First-principles data

free monolayer of h-BN, one impact of a neutral 5 eV H atom, incident along the normal, aimed at a point 0.1 Å from the highest B atom, on a line that passes 0.10 Å from B at the top and 1.38 Å from N at the top, slab at 0 K, at the moment of the greatest force on the projectile by PBEsol on r2SCAN geometries (remark: not checked against measurements; one trajectory, not a mean) → potential energy change ΔE$_{pot}$ from the resting slab and far-off projectile 4.53 eV
Cl grain-boundary diffusion in the (11-22)[1-100] symmetric tilt GB of HCP Ru by r2SCAN meta-GGA (remark: this method missed its lab check) → migration energy of the Cl–vacancy pair on Ru sites along [1-100] 2.94 eV, migration energy of the Cl–vacancy pair on Ru sites along [11-2-3] 2.22 eV, E$_{m}$(Cl_i) along [1-100], interstitial or interstitialcy 2.08 eV, E$_{m}$(Cl_i) along [11-2-3], interstitial or interstitialcy 1.39 eV
aqueous cleavage of the Si-Si bond of Si(OH)-Si across the dimer of a nine-atom cage cut from Si(100) and capped with H (a cluster model of silicon) by F⁻, extra explicit waters: 3, etchant: 1 M, mechanism: associative by r2SCAN-D4/SMD//B3LYP-D4 (remark: this method missed its lab check) → Gibbs free energy of the first transition state (Si-F bond formation) relative to the separated reactants at 25 °C 34.8 kJ mol⁻¹
Si(111):H (1 H per top Si), etch step (*Si)3Si(OH) + H2O(g) + NH3(g) → (*Si)2Si(OH)2 + *SiH + NH3(g) (H2O breaking the Si-Si back bond, with NH3 as the proton's relay), periodic slab with a lateral area of 1.15 nm² by r2SCAN+rVV10 → equilibrium length of the product's new Si-O bond 1.66 angstrom, equilibrium length of the product's new Si-H bond 1.49 angstrom